Simulation summary

Hf3Si3N8 in C2 by PET-OMAD-S+D3(BJ) (machine-learned potential) → bulk modulus 181 GPa
Ag2CuLiCl4 in Pmm2 by LDA → energy relative to the I-42m order 0.258 meV/atom
Rb2SI4 in I4/mmm, fixed Rb2SBr4 cell by r²SCAN → mean electron effective mass 0.33 m_e
Al2NiMn in P4/mmm by MS0 → formation energy -0.52 eV/atom
ZrSn2Se6 in P-31m by SCAN (remark: doubtful: it includes the strain energy of another functional's geometry) → formation energy -0.67 eV/atom
Ti2TaBa3O9 in P-3m1 by MACE-MPA-0 (machine-learned potential) → elastic constant C44 84.93 GPa, Poisson's ratio (Hill average) 0.257, longitudinal speed of sound in a polycrystal 6.390 km/s, transverse speed of sound in a polycrystal 3.653 km/s, elastic Debye temperature 506.5 K
Zn3Pt2Ce in P6/mmm, ε_biax = -1% in the (0001) plane by GGA-PBEsol → lattice constant a 5.210 Å, lattice constant c 4.322 Å, density 11.87 g/cm³, mean distance to the nearest neighbour 2.682 Å, shortest distance from Zn to its first shell of neighbours 2.605 Å, longest distance from Zn to its first shell of neighbours 2.633 Å
V2Ti3 in R-3m by r²SCAN → density 5.223 g/cm³, mean distance to the nearest neighbour 2.527 Å, lattice constant a 4.529 Å, lattice constant c 13.18 Å, mean distance from the V site to its 8 nearest neighbours 2.679 Å
NiCo4Ti in F-43m by mBEEF (remark: doubtful) → volume 11.7 Å³/atom
CrV10 in C2/m by GGA-PBEsol → volume 12.8 Å³/atom
CaZnSi in P-6m2 by HISS → density of states within about 0.2 eV of the Fermi level 0.297 states/eV per atom, mean Fermi velocity 5.294 10⁵ m/s
Mo7Ti in Cmmm, ε_biax = -2% in the (100) plane by GGA-PBEsol → volume 15.0 Å³/atom